Simulation summary

HSE06 predicts that the (010) surface of Li3NbO4 (P2/c) (ending in Li over LiO2, from the bulk band edges) has a VBM depth below vacuum of 7.4 eV.
r2SCAN gives a (110)-oriented Tm2NiSn6 surface (Cmmm) (terminated by Sn over Tm) a shift of the outer Sn atoms toward the vacuum, relative to the slab midplane of -0.05 Å.
HSE06 gives Hf on Zr's site next to a vacancy of O in monoclinic ZrO2 (P21/c) a trap level Et − Ev (2+/1+) of 3.71 eV, a trap depth Ec − Et (2+/1+) of 1.50 eV, a trap level Et − Ev (1+/0) of 4.01 eV, a trap depth Ec − Et (1+/0) of 1.19 eV, a trap level Et − Ev (0/1−) of 4.98 eV and a trap depth Ec − Et (0/1−) of 0.22 eV.
HSE06 predicts that a (100)-oriented Ca4P2Te surface (I-42d) (terminated by a half-occupied layer of Te over 2 Ca, from the bulk band edges) has a VBM depth below vacuum of 4.4 eV.
r2SCAN+rVV10 with HSE06 band edges predicts that N_Se in gamma-Sr2GeSe4 (site 4b at 0.25 0.08 0.81) has an unpaired-spin count for q = +2 of 1, an unpaired-spin count for q = +1 of 0.00, an unpaired-spin count for q = 0 of 1 and an unpaired-spin count for q = -1 of 0.00.
r2SCAN predicts that a (0001)-oriented LaPt2In surface (P6_3/mmc) (terminated by a half-occupied layer of In over Pt) has a surface energy σ of 1.2 J m-2.
r2SCAN+rVV10 gives a (21-30)-oriented Sr4OCl6 surface (P6_3mc) (terminated by Cl over Cl (out of SrOCl), Cl, a half-occupied layer of Sr, Sr, 2 Cl, a half-occupied layer of Sr, SrO (out of SrOCl) and Cl, from the bulk band edges) an EA of 1.3 eV.
r2SCAN predicts that the (110) surface of FeNi8 (I4/mmm) (ending in 3 Ni over FeNi2) has a work function φ of 4.8 eV.
r2SCAN predicts that a (010)-oriented Dy2Mo3Si4 surface (P2_1/c) (terminated by DyMo over Si) has a mean in-plane tensile surface stress of 2.1 N/m.
HSE06 predicts that the (001) surface of CuAu-ordered CuInS2 (P-4m2) (ending in half a plane of Cu over S, from the bulk band edges) has a VBM depth below vacuum of 5.5 eV. In experiments on CuInS2 (I-42d), the ionisation energy is 5.05 eV.
r2SCAN gives a (001)-oriented LaRhPd surface (Imma) (terminated by a half-occupied layer of La over 2 Pd) a work function φ of 3.3 eV.
r2SCAN with HSE06 band edges predicts that interstitial Ag in Ag2Mo2O7 (P-1) (remark: further charges may be stable) has a trap level Et − Ev (1+/0) of 2.60 eV and a trap depth Ec − Et (1+/0) of 0.48 eV.